Calculated properties

Q: What does ωB97X-D3(BJ) give for the reactant complex of the gas-phase ligand exchange Pt(CH3)3Cp + AlCl3 → Pt(CH3)2CpCl + Al(CH3)Cl2 (singlet)?
A: The Al-C distance (bond that the reaction forms) is 4.21 Å and the Al-C Mayer bond order (bond that the reaction forms) is 0.00.

Q: What does ωB97X-D3(BJ) give for the transition state of the gas-phase ligand exchange Ir(cod)Cp + Al(CH3)3 → Ir(CH3)(cod) + Al(CH3)2Cp (singlet path; cod: 1,5-cyclooctadiene)?
A: The Al-C distance (forming bond) is 3.01 Å and the Al-C Mayer bond order (forming bond) is 0.12.